First-principles data

When La₂ZnGa (Pmm2, #25) is calculated with HSE06, the lowest optical-branch frequency at the BZ center (negative for an imaginary mode) is 21.11 1/cm.
We ran vdW-DF-cx on CuO (cupric oxide) (P4₂/mmc, #131) and found that its lowest optical-branch frequency at the BZ center (negative for an imaginary mode) is 152.2 1/cm.
We ran HSE06 on CaVZnF₆ (P312, #149) and found that its lowest optical-branch frequency at the BZ center (negative for an imaginary mode) is 124.3 1/cm.
We ran PBEsol on Hf₃N₄ (hafnium(IV) nitride) (Fd3̄m, #227) and found that its lowest optical-branch frequency at the BZ center (negative for an imaginary mode) is 66.93 1/cm, its mean phonon thermal conductivity κ_ph at a temperature of 300 K is 13.21 W/(m·K) and its average lattice thermal conductivity of the isotopically pure crystal at 300 K is 13.27 W/(m·K).
When Cu₂SnBr₆ (R3̄, #148) is calculated with vdW-DF2, the lowest optical-branch frequency at the BZ center (negative for an imaginary mode) is 44.78 1/cm.
We ran r2SCAN on HfSn₂O₆ (P3̄1m, #162) and found that its lowest optical-branch frequency at the BZ center (negative for an imaginary mode) is 104.8 1/cm, its average ε_∞ is 4.207 and its directionally averaged long-wavelength refractive index is 2.051.
When hexagonal diamond silicon (+1% biaxial strain in the (11-20) plane) is calculated with r2SCAN, the lowest optical-branch frequency at the BZ center (negative for an imaginary mode) is 112.6 1/cm.
We ran PET-MAD-S 1.6 (machine-learned potential) on CuAgGeS₂Te (Cm, #8) (-1.5% biaxial strain in the (010) plane) and found that its lowest optical-branch frequency at the BZ center (negative for an imaginary mode) is 33.80 1/cm.